Calculated properties

We ran r2SCAN meta-GGA on Ti5Pt (space group C2/m, monoclinic) (lattice parameters set to V5Pt values) and found that its θD from elastic constants is 287.8 K. We ran DFT (PBEsol) on ordered Cs0.5Rb1.5PBr5 (space group Pmm2, orthorhombic) (lattice parameters set to CsRb3P2Cl10 values) and found that its θD from elastic constants is 170.5 K. When NbVIr10 (space group C2/m, monoclinic) is calculated with r2SCAN meta-GGA, the θD from elastic constants is 448.1 K. We ran DFT (PBEsol) on La3Rh2CdGa2 (space group Amm2) and found that its θD from elastic constants is 188.8 K. When HfNi2Zn (space group P4/mmm, tetragonal) is calculated with rVV10, the θD from elastic constants is 298.5 K. When Ir2PtCu (space group P4/mmm, tetragonal) is calculated with HSE06 hybrid DFT, the θD from elastic constants is 341.1 K. When MgBeZn2Se4 (space group I-42m, tetragonal) is calculated with DFT (PBEsol), the θD from elastic constants is 293.7 K. We ran BLYP on LaInSeTe (space group R3m, rhombohedral) and found that its θD from elastic constants is 150.6 K. When Y8C2BiPb3 (space group Amm2, orthorhombic) is calculated with DFT (PBEsol), the θD from elastic constants is 254.5 K. We ran DFT (PBEsol) on Ba5Cd (space group C2/m, monoclinic) and found that its θD from elastic constants is 120.6 K. We ran DFT (PBEsol) on Y6O3N2 (space group C2/m, monoclinic) and found that its θD from elastic constants is 505.8 K. We ran DFT (PBEsol) on Ni3Ga (space group I4/mmm, tetragonal) and found that its θD from elastic constants is 429.0 K.